First-principles data

formula; symmetry; theory; Drude plasma frequency [eV]; rms Fermi velocity ⟨v_F²⟩^(1/2) [×10⁵ m/s]; product of resistivity and mean free path [×10⁻¹⁶ Ω m²]; minimum plasma frequency [eV]; largest principal value of ωp [eV]; product of bulk resistivity and mean free path (ρ0λ) along the optimal axis [×10⁻¹⁶ Ω m²]
Sr5Sn2; C2/c; DFT-r2SCAN; 0.66; 1.57; 206; 0.60; 0.73; 186
hexagonal Pd₆Si₂B; P6̄2m, hexagonal; DFT-r2SCAN; 5.36; 6.67; 11.9; 5.03; 5.95; 9.31
monoclinic Zn₂FeIrO₆; P2₁/c, monoclinic; r²SCAN+U; 0.36; 0.78; 326; 0.32; 0.40; 247
monoclinic Bi₃Sb₂Te₂; C2/m, monoclinic; r²SCAN+rVV10; 2.79; 6.55; 43.0; 1.66; 3.55; 29.2
tetragonal YPd₁₄Bi; P4/mmm, tetragonal; DFT-r2SCAN; 3.09; 2.32; 13.9; 2.78; 3.24; 13.3
RbNiTc2O8; C2/m; r²SCAN+U; 0.55; 0.96; 170; 0.17; 0.80; 84.7
monoclinic La₄RuPd₂; C2/m, monoclinic; DFT-r2SCAN; 3.06; 3.97; 21.8; 2.83; 3.29; 19.1
orthorhombic Fe₂IrPt₂; Immm, orthorhombic; DFT-r2SCAN; 4.44; 4.19; 11.4; 1.78; 6.32; 5.87
hexagonal YHfNi₂As₂; P6₃/mmc, hexagonal; DFT-r2SCAN; 3.01; 3.94; 22.8; 2.90; 3.21; 18.1
Cu2PdTe4; Imma; DFT-r2SCAN; 3.76; 4.71; 17.2; 3.68; 3.89; 16.2
tetragonal LaY₅Au₄; P4/mmm, tetragonal; DFT-r2SCAN; 4.05; 4.60; 14.7; 2.90; 4.51; 11.9
triclinic RbAg₂MoBr₈; P1̄, triclinic; r²SCAN+U+rVV10; 1.17; 1.80; 71.2; 0.61; 1.73; 35.7
tetragonal CaRhSn; P4/nmm, tetragonal; DFT-r2SCAN; 3.59; 4.48; 17.9; 3.25; 3.76; 16.1
rhombohedral YbNb(BO₃)₂; R3̄, rhombohedral; DFT-r2SCAN; 0.68; 0.61; 73.4; 0.63; 0.76; 58.0
hexagonal Mg₃Rh₂AuIn₃; P6̄2m, hexagonal; DFT-r2SCAN; 4.33; 5.71; 16.6; 3.79; 4.58; 16.0
monoclinic ScAgZn₁₁; C2/m, monoclinic; DFT-r2SCAN; 5.58; 8.46; 14.1; 5.09; 6.43; 11.4